compound  case  theory  remark  energy relative to AbBcA BaCcB stacking [meV per unit cell]
bilayer of α-In2Se3 (fourfold side up) on α-In2Se3 (fourfold side down) in AbBcA AcBbA stacking  biaxial strain ε = -1%, site order: bottom to top, uppercase = anion  HSE06-D3(BJ) on r2SCAN+rVV10 geometries  not checked against measurements; a layer's own planes slip at some shifts, so it may keep its form only by symmetry; sensitive to the layer spacing, which this method didn't relax  154.18